DFT results

Experimentally, ZrOS (cubic, P213) has a density of 4.87 g/cm³. r2SCAN predicts that tetragonal ZrOS (P4/nmm) has a ρ_calc of 5.60 g/cm^3 and a signed distance to the hull of all other phases (positive above) of 30 meV per atom. r2SCAN gives CoCaGe2 (Cmcm) a ρ_calc of 5.60 g/cm^3, a signed distance to the hull of all other phases (positive above) of 51 meV per atom, an atomization energy per atom of 4.05 eV atom⁻¹ and a DOS at the Fermi level of 0.31 per eV per atom. PBE gives IrLaGe (P4/nmm) a ρ_calc of 10.02 g/cm^3, a signed distance to the hull of all other phases (positive above) of 38 meV per atom, an atomization energy per atom of 5.89 eV atom⁻¹ and a DOS at the Fermi level of 0.51 per eV per atom. PBE predicts that BiPtEu (Pnma) has a ρ_calc of 12.09 g/cm^3, a signed distance to the hull of all other phases (positive above) of -16 meV per atom, an atomization energy per atom of 4.16 eV atom⁻¹ and a DOS at the Fermi level of 0.94 per eV per atom. r2SCAN predicts that Zn2EuP2 (P-3m1) has a ρ_calc of 5.82 g/cm^3, a signed distance to the hull of all other phases (positive above) of -90 meV per atom, an atomization energy per atom of 3.24 eV atom⁻¹ and a DOS at the Fermi level of 0.13 per eV per atom. Measurements on NbN (NaCl type, Fm-3m) find a cohesive energy of 7.49 eV per atom. Measurements on NbN (cubic, Fm-3m) find a density of 8360 kg/m³. PBE predicts that ε-NbN (P63/mmc) has a ρ_calc of 8.19 g/cm^3, a signed distance to the hull of all other phases (positive above) of -72 meV per atom, an atomization energy per atom of 7.27 eV atom⁻¹ and a DOS at the Fermi level of 0.16 per eV per atom. PBE gives La2MgMnO6 (I4/m) a ρ_calc of 6.35 g/cm^3, a signed distance to the hull of all other phases (positive above) of -56 meV per atom and an atomization energy per atom of 6.11 eV atom⁻¹. r2SCAN predicts that Sn3Pd3Sc2 (P6_3/mcm) has a ρ_calc of 7.75 g/cm^3, a signed distance to the hull of all other phases (positive above) of 102 meV per atom, an atomization energy per atom of 4.45 eV atom⁻¹ and a DOS at the Fermi level of 0.38 per eV per atom.